DFT results

Crystal & Case & Functional & Remark & Theoretical energy gap (counting any defect levels) [eV] \\
\hline
antipolar o-ZrO$_2$ (Pbca) with Ti substituted at 6.25% of the cation sites & clamped to the polar phase's (111) plane at 0% biaxial strain, in its own lowest orientation, one quasi-random Zr30Ti2O64 cell & HSE06 on r2SCAN+rVV10 geometries & not checked against measurements & 4.63 \\